Simulation summary

With LAK, we obtain for MgPbS₂ in P4/mmm a mixing energy relative to PbS and MgS in the Fm3̄m structure of 243.0 meV atom⁻¹.